Computed values

| Formula | Symmetry | Case | Functional | Defect's acceptor level by DD-RSH-CAM, above the valence-band top [eV] | Defect's deepest level by DD-RSH-CAM, from the nearer band edge [eV] |
|---|---|---|---|---|---|
| tetragonal AgGa2AsSe2 | I-4m2 | Ag antisite on the Ga site (Ag_{Ga}) | the study of a defect in DD-RSH-CAM (with r2SCAN+rVV10's lattice and size correction) | 0.37 | 0.37 |